1. Ca1 Cd7 O8 (Fmm2): the study of doping limits (r2SCAN, against HSE06's band edges) n-type doping limit below the conduction-band bottom -1.98 eV, p-type doping limit above the valence-band top 0.33 eV
2. Cd1 Ga4 Sb4 Te1 (R3m): the study of doping limits (r2SCAN, against HSE06's band edges) n-type doping limit below the conduction-band bottom -0.262 eV, p-type doping limit above the valence-band top -0.27 eV
3. Ge1 Mo2 O8 (P2/c): the study of doping limits (r2SCAN, against HSE06's band edges) n-type doping limit below the conduction-band bottom 0.32 eV, p-type doping limit above the valence-band top 2.11 eV
4. InGa3Sb4 (P-43m): the study of doping limits (r2SCAN+rVV10, against HSE06's band edges) n-type doping limit below the conduction-band bottom -0.45 eV, p-type doping limit above the valence-band top -0.75 eV
5. Bi1 O5 Pb1 V1 (C2/m): the study of doping limits (r2SCAN, against HSE06's band edges) n-type doping limit below the conduction-band bottom 1.23 eV, p-type doping limit above the valence-band top 1.65 eV
6. Cu1 In1 Mg1 Te3 (Cm): the study of doping limits (r2SCAN+rVV10, against HSE06's band edges) n-type doping limit below the conduction-band bottom 0.51 eV, p-type doping limit above the valence-band top 0.24 eV
7. Ag1 Ho1 Te2 (P-421m): the study of doping limits (r2SCAN+rVV10, against HSE06's band edges) n-type doping limit below the conduction-band bottom 0.57 eV, p-type doping limit above the valence-band top -0.22 eV
8. Ge1 Se2 Sn1 (Pmc21): the study of doping limits (r2SCAN+rVV10, against HSE06's band edges) n-type doping limit below the conduction-band bottom 0.35 eV, p-type doping limit above the valence-band top -0.16 eV
9. Na2 O2 Zn1 (P21/c): the study of doping limits (r2SCAN, against HSE06's band edges) n-type doping limit below the conduction-band bottom -0.33 eV, p-type doping limit above the valence-band top 0.53 eV
10. Ag2 Cd1 Ge1 S4 (Pc): the study of doping limits (r2SCAN+rVV10, against HSE06's band edges) n-type doping limit below the conduction-band bottom 0.48 eV, p-type doping limit above the valence-band top 0.48 eV
11. BiSb7Te12 (C2/m): the study of doping limits (r2SCAN+rVV10, against HSE06's band edges) n-type doping limit below the conduction-band bottom 0.18 eV, p-type doping limit above the valence-band top -0.48 eV
12. X2-Sc2SiO5: the study of doping limits (r2SCAN, against HSE06's band edges) n-type doping limit below the conduction-band bottom 0.71 eV, p-type doping limit above the valence-band top 1.40 eV
13. Ga2Se2S (Imm2): the study of doping limits (r2SCAN+rVV10, against HSE06's band edges) n-type doping limit below the conduction-band bottom 0.058 eV, p-type doping limit above the valence-band top 0.14 eV
14. Hg1 Mg2 Te3 (Imm2): the study of doping limits (r2SCAN+rVV10, against HSE06's band edges) n-type doping limit below the conduction-band bottom 0.30 eV
15. Hg1 Mg1 Se1 Te1 (R3m): the study of doping limits (r2SCAN+rVV10, against HSE06's band edges) n-type doping limit below the conduction-band bottom 0.08 eV, p-type doping limit above the valence-band top -0.46 eV
16. Ca1 O7 Ti3 (Pnma): the study of doping limits (r2SCAN, against HSE06's band edges) n-type doping limit below the conduction-band bottom -0.09 eV, p-type doping limit above the valence-band top 1.83 eV
17. La3AgSnS7 (P63): the study of doping limits (r2SCAN, against HSE06's band edges) n-type doping limit below the conduction-band bottom 1.08 eV
18. PtGeS (Pca21): the study of doping limits (r2SCAN+rVV10, against HSE06's band edges) n-type doping limit below the conduction-band bottom -0.80 eV, p-type doping limit above the valence-band top -0.44 eV
19. Ag3 Sm1 Te3 (R-3): the study of doping limits (r2SCAN+rVV10, against HSE06's band edges) n-type doping limit below the conduction-band bottom 1.02 eV, p-type doping limit above the valence-band top 0.03 eV
20. Ga1 Ge1 Te1 (R-3m): the study of doping limits (r2SCAN+rVV10, against HSE06's band edges) n-type doping limit below the conduction-band bottom 0.03 eV, p-type doping limit above the valence-band top -0.91 eV
21. Ga1 Na3 S3 (P21/c): the study of doping limits (r2SCAN, against HSE06's band edges) n-type doping limit below the conduction-band bottom 0.88 eV, p-type doping limit above the valence-band top 0.87 eV
22. KTP-type RbSnO(AsO4): the study of doping limits (r2SCAN, against HSE06's band edges) n-type doping limit below the conduction-band bottom -0.16 eV
23. Cd1 S4 Sn1 Tl2 (I-42m): the study of doping limits (r2SCAN+rVV10, against HSE06's band edges) n-type doping limit below the conduction-band bottom 0.25 eV
24. olivine LiInGeO4: the study of doping limits (r2SCAN, against HSE06's band edges) n-type doping limit below the conduction-band bottom -0.42 eV